Calculated properties

At the r2SCAN meta-GGA level, Li2CdSiTe2Se2 (C2) shows a harmonic mean of the directional hole effective masses of 1.183 m_e, a Voigt–Reuss–Hill shear modulus of 14.75 GPa, an isotropic Young's modulus in the Voigt–Reuss–Hill (VRH) scheme of 38.64 GPa, a formation energy referenced to the I-42m phases of Li₂CdSiSe₄ and Li₂CdSiTe₄ of 6.050 meV/atom, a νH of 0.310 and a longitudinal wave speed cL in a polycrystal of 3.503 km/s.
According to DFT (PBEsol), a neutral vacant S site in Cu₂HgSiS₂Se₂ (C2) (32-atom cell, from the pure elements) has an energy of formation of 1.98 eV.
At the TPSS level, a neutral Ga-on-Pt antisite in LaPtGaN (P4/nmm) (32-atom cell, from the pure elements) (remark: doubtful: it includes the strain energy of another functional's geometry) shows an energy of formation of 0.94 eV.
According to mBEEF, a (10-11) slab of Ir₄Rh (R-3m) (4.7 Å film) has a work function of 5.55 eV.
At the MACE-MPA-0 (machine-learned potential) level, Ba4AsP (P4/mmm) (remark: without LO-TO splitting) shows a highest optical phonon frequency at Γ of 157 cm-1.
At the r2SCAN meta-GGA level, Sn at the In position (next to 2 As and 2 P) in In₃Ga₂P₄As (I-4m2) (1 in 9) shows a calculated largest Eg near the Fermi energy of 0.869 eV and a calculated occupied-unoccupied gap of 0.000 eV.
At the DD-RSH-CAM level, a neutral vacant Sr site in Sr₂HFCl₂ (P-4m2) (24-atom cell) shows a calculated largest Eg near the Fermi energy of 4.456 eV, a calculated occupied-unoccupied gap of 4.456 eV, a total spin magnetic moment of the cell of 2 μB and a maximum spin magnetic moment on a single atom of 0.856 μB.
At the BEEF-vdW level, a film with its surfaces parallel to the (110) planes of Ti₂NbCo (about 8 Å thick (on the ordered crystal's own axes)) shows an average DOS within approximately ±0.2 eV of the Fermi level of 1.078 states/eV per atom.
At the PET-OMat-S (machine-learned potential) level, Ca₅YAg₃ (Amm2) shows a formation enthalpy of -0.21 eV per atom.
According to DFT-LDA, a (110) slab of CrNiN₂ (I-42d) (6.1 Å film) has an average DOS within approximately ±0.2 eV of the Fermi level of 0.628 states/eV per atom and a maximum spin magnetic moment on a single atom of 0.008 μB.
At the r2SCAN+rVV10 level, the (10-10) surface of Ni2H (P-3m1) (10.9 Å film) shows an average DOS within approximately ±0.2 eV of the Fermi level of 0.800 states/eV per atom, an electron spin polarization in an energy window around EF of -58.04 % and a maximum spin magnetic moment on a single atom of 0.733 μB.
At the AM05 level, a neutral Co vacancy in Co3Sn7 (Im-3m) (40-atom cell, Co-rich) (remark: doubtful: it includes the strain energy of another functional's geometry) shows an energy of formation of 1.28 eV.
According to PET-OMat-S+D3(BJ) (machine-learned potential), CaMgF₄ (I4₁md) has a Debye temperature ΘD from the average sound velocity of 397.7 K.
According to r2SCAN meta-GGA, a (11-20) slab of MnFeCoNi (P3m1) (6.1 Å film) (remark: doubtful) has an E_surf of 1.78 J m⁻².
According to PET-MAD-S 1.6 (machine-learned potential), Ta₈B₃P (P422) has a transverse sound velocity vt of the polycrystalline aggregate of 3.124 km/s and a Debye temperature ΘD from the average sound velocity of 427.1 K.
At the PET-OMAD-S (machine-learned potential) level, MgHfZrPd (P4mm) shows a bulk elastic modulus of 83 GPa.